MoCr3W2 (Amm2, no. 38)
functional: DFT-PBEsol
longitudinal sound speed in the polycrystalline material: 5.998 km/s
polycrystalline transverse sound velocity: 3.159 km/s
Debye temperature derived from elastic moduli: 442.0 K